## CaHf<sub>3</sub>Se<sub>6</sub>Cl<sub>2</sub> in R-3m
r²SCAN+rVV10 results
volume: 26 Å³ per atom

## Rb<sub>2</sub>MoF<sub>6</sub> in I4/mmm
PBE results
density: 3.54 g/cm³
energy above competing phases: -29 meV/atom
cohesive energy: 4.33 eV/atom

## PrPt2O4 in I41/a
PBE results
remark: 4f levels left out
computed band gap: 0.0 eV

## MnTi2Cl6 in C2/m
r²SCAN+U+rVV10 results
density: 2.92 g/cm³
energy above competing phases: 1 meV/atom